DFT results

According to RPBE, interfacial Ca in the Cu(111)/N-TiN(111) coincidence interface (N-terminated TiN) (areal solute density 1/0.66 nm⁻², commensurate 4:3 surface cells, θ = 30°, ε(TiN) = -2.4%, -2.4%) (remark: the same calculation in r2SCAN missed its lab check; an idealized interface, with no sites tried inside the TiN; may depend strongly on the coverage; the two sides sheared, so it depends on the coverage) has a change in Griffith work of interfacial separation per solute atom (Rice-Wang, negative if embrittling), solute on the copper fracture surface of 0.13 eV.